Simulation summary

## AgTeO3 (R3)
r2SCANh results
E_f: -0.68 eV/atom

## DyFe4Si2 (Pnnm), no spin
r2SCAN meta-GGA results
E_f: -0.10 eV/atom

## WTiMn2O6 (P2_1/c)
r2SCAN+U results
E_f: -2.37 eV/atom

## RuPS3 (C2/m)
r2SCAN+rVV10 results
E_f: -0.34 eV/atom

## Sn7Cs7SbSe12 (R3)
rev-vdW-DF2 results
E_f: -0.73 eV/atom

## Mn3InC (Pm-3m)
r2SCAN meta-GGA results
E_f: -0.11 eV/atom

## PtLa2O5 (P2_1/c)
r2SCAN+rVV10 results
E_f: -2.67 eV/atom

## CdFe2HfO6 (Pbcm)
r2SCAN+U results
E_f: -2.23 eV/atom

## Co2ZrY2 (P4/mbm)
DFT (PBEsol) results
E_f: -0.16 eV/atom

## Sn2SrAs2 (R-3m)
r2SCAN meta-GGA results
E_f: -0.63 eV/atom

## AlV2F9 (P-3m1)
r2SCAN+U results
E_f: -3.40 eV/atom

## CrVZr2As2 (Pmc2_1)
r2SCAN meta-GGA results
E_f: -0.87 eV/atom

## SnMgY2O6 (P2_1/c), spin polarisation off
r2SCAN+U+rVV10 results
E_f: -3.21 eV/atom

## thulium(III) sulfide (C2/m)
r2SCAN meta-GGA results
E_f: -2.36 eV/atom

## FeY4As4O (Cm)
r2SCAN+rVV10 results
E_f: -1.84 eV/atom

## CoTh2C2 (I4/mmm)
r2SCAN+rVV10 results
E_f: -0.38 eV/atom